Calculations on TaTi3ZrN5 [I4mm] with MACE-MPA-0 (machine-learned potential) yield a lowest zone-centre optic mode frequency (negative when imaginary) of 84.69 1/cm.

With r²SCAN+rVV10, we obtain for CaSe2 [I4/mmm] (+1% uniaxial strain along [001]) a lowest zone-centre optic mode frequency (negative when imaginary) of 31.76 1/cm.

With PET-OMat-S (machine-learned potential), we obtain for Fe3NiB2 [Cmcm] a lowest zone-centre optic mode frequency (negative when imaginary) of 129.7 1/cm.

Calculations on NbZrN2 [P4/mmm] (+3.6% biaxial strain in the (001) plane) with DFT-PBE yield a lowest zone-centre optic mode frequency (negative when imaginary) of 118.8 1/cm.

Calculations on chalcopyrite MgSiN2 [I-42d] (-3.6% biaxial strain in the (001) plane, other dimensions held) with DFT-PBEsol yield a lowest zone-centre optic mode frequency (negative when imaginary) of 313.9 1/cm.

With DFT-PBEsol, we obtain for TaK3O8 [I-42m] a lowest zone-centre optic mode frequency (negative when imaginary) of 27.17 1/cm, a mean clamped-ion dielectric constant of 2.745, a zero-frequency electronic refractive index (directional average) of 1.657 and a ne − no of 0.011.

Calculations on Zn2CdMgTe4 [Cm] with MACE-MPA-0 (machine-learned potential) yield a lowest zone-centre optic mode frequency (negative when imaginary) of 33.66 1/cm.

Calculations on HfGeO4 [Pnc2] with DFT-PBE yield a lowest zone-centre optic mode frequency (negative when imaginary) of 94.13 1/cm, a mean clamped-ion dielectric constant of 4.773 and a zero-frequency electronic refractive index (directional average) of 2.185.

Calculations on Sb2Te3 [R-3m] (-4.5% biaxial strain in the (0001) plane) with MACE-MPA-0+D3(BJ) (machine-learned potential) yield a lowest zone-centre optic mode frequency (negative when imaginary) of 54.73 1/cm.

Calculations on NbCo2Pt [P4/mmm] with SevenNet-0 (machine-learned potential) yield a lowest zone-centre optic mode frequency (negative when imaginary) of 59.76 1/cm.

With EAM (force field), we obtain for Ni3Pd [Pmm2] a lowest zone-centre optic mode frequency (negative when imaginary) of 102.7 1/cm.

Calculations on Ga2Sr [P6/mmm] with DFT-r2SCAN yield a lowest zone-centre optic mode frequency (negative when imaginary) of 82.18 1/cm.

Calculations on Zn2Ta [Fd-3m] (on the lattice of MgZn2) with DFT-r2SCAN yield a lowest zone-centre optic mode frequency (negative when imaginary) of 80.97 1/cm.

Calculations on SnZnAc2 [Fm-3m] (-0.5% biaxial strain in the (001) plane) with DFT-PBEsol yield a lowest zone-centre optic mode frequency (negative when imaginary) of 85.09 1/cm.

Calculations on TiZrSn2O6 [P4mm] with SevenNet-l3i5 (machine-learned potential) yield a lowest zone-centre optic mode frequency (negative when imaginary) of -99.77 1/cm.

Calculations on ordered Nb0.5Ta0.5 [P4/mmm] with AM05 yield a lowest zone-centre optic mode frequency (negative when imaginary) of 120.4 1/cm.

Calculations on InGaAlSb3 [P3m1] (+1% biaxial strain in the (0001) plane) with DFT-PBE yield a lowest zone-centre optic mode frequency (negative when imaginary) of 34.64 1/cm.

Calculations on CdMgZn2Se4 [P-42m] (+2.4% biaxial strain in the (110) plane, other dimensions held) with DFT-PBE yield a lowest zone-centre optic mode frequency (negative when imaginary) of 59.88 1/cm.

Calculations on MgSiO3 [C2/m] (-1.5% biaxial strain in the (100) plane) with DFT (LDA) yield a lowest zone-centre optic mode frequency (negative when imaginary) of 149.6 1/cm.

Calculations on ordered Cd0.5Zn0.5Se [R3m] with DFT-PBEsol yield a lowest zone-centre optic mode frequency (negative when imaginary) of 41.23 1/cm.

Calculations on L12-ordered AgCu3 (-1% biaxial strain in the (001) plane) with EAM (force field) yield a lowest zone-centre optic mode frequency (negative when imaginary) of 124.8 1/cm.

With PBEsol+D3, we obtain for wurtzite GaAs [P6_3mc] (+1% biaxial strain in the (10-10) plane) a lowest zone-centre optic mode frequency (negative when imaginary) of 53.62 1/cm.

With r²SCAN+rVV10, we obtain for La2Si2O7 [Fd-3m] (-2.4% uniaxial strain along [001]) a lowest zone-centre optic mode frequency (negative when imaginary) of 38.23 1/cm.

With PW91, we obtain for 2H-Si0.5Ge0.5 (-4.5% uniaxial strain along [11-20], other dimensions held) a lowest zone-centre optic mode frequency (negative when imaginary) of 65.61 1/cm.

When unstrained Li2CO3 (monoclinic, C2/c) is measured, the refractive index is 1.43 (at 589 nm, lower of two listed values). With DFT-PBE, we obtain for zabuyelite (Li2CO3) [C2/c] (-1.5% biaxial strain in the (100) plane) a lowest zone-centre optic mode frequency (negative when imaginary) of 98.50 1/cm, a mean clamped-ion dielectric constant of 2.408 and a zero-frequency electronic refractive index (directional average) of 1.552.

With EAM (force field), we obtain for AgFe [P4/mmm] a lowest zone-centre optic mode frequency (negative when imaginary) of 154.7 1/cm.

Calculations on Ga3InSeS3 [P3m1] with PBE+D3(BJ) yield a lowest zone-centre optic mode frequency (negative when imaginary) of 18.90 1/cm.

With SevenNet-0+D3(BJ) (machine-learned potential), we obtain for MgSr2BaSi2O8 [P-3m1] a lowest zone-centre optic mode frequency (negative when imaginary) of 44.38 1/cm.

With PET-OMat-S (machine-learned potential), we obtain for Pb2CGe [P3m1] a lowest zone-centre optic mode frequency (negative when imaginary) of 38.54 1/cm.

With GFN1-xTB (tight binding), we obtain for TaSi3C4 [P3m1] a lowest zone-centre optic mode frequency (negative when imaginary) of 79.98 1/cm.

Calculations on zircon-type BTaO4 with DFT-PBEsol yield a lowest zone-centre optic mode frequency (negative when imaginary) of 151.8 1/cm, a mean clamped-ion dielectric constant of 5.157, a zero-frequency electronic refractive index (directional average) of 2.271 and a ne − no of -0.004.

With RPBE, we obtain for Al3NiN [Pm-3m] a lowest zone-centre optic mode frequency (negative when imaginary) of 59.00 1/cm.